Calculated properties

We ran HSE06 on Ba2H2Se (P-3m1) (P = 8 GPa) and found that its calculated bandgap energy is 2.8 eV. We ran r2SCAN0 on Mg2N2Sr (P-3m1) and found that its calculated bandgap energy is 4.1 eV. When YTiC (P4/nmm) (on the lattice of YTiO) is calculated with LDA, the calculated bandgap energy is 0.0 eV. When AlCo2Ni (P4/mmm) (under uniaxial strain of -2% in the [110] direction) is calculated with PBEsol, the calculated bandgap energy is 0.0 eV. We ran HSE06 on AlGa5P4Sb2 (Pmm2) (-0.75% (001) biaxial strain) and found that its calculated bandgap energy is 1.0 eV. We ran HSE06 on SiTiW (Pmmn) (at the lattice parameters of WMoSi) and found that its calculated bandgap energy is 0.0 eV. When CaCl4Cs2 (I4/mmm) is calculated with DD-RSH-CAM, the calculated bandgap energy is 8.7 eV. We ran DSH on CaGeP2 (I-42d) and found that its calculated bandgap energy is 1.7 eV. When AgLaSb (P63/mmc) is calculated with PBEsol, the calculated bandgap energy is 0.0 eV. When Mg2O4Ti (P-3m1) (shear strain of +1.5% between the [1-100] and [0001] directions) is calculated with PBEsol+U, the calculated bandgap energy is 4.4 eV. We ran r2SCAN on SrZn (Cmcm) (on the lattice of SrAl) and found that its calculated bandgap energy is 0.0 eV. When B2 CoZr (Pm-3m) is calculated with WC (remark: not the ground state), the calculated bandgap energy is 0.0 eV.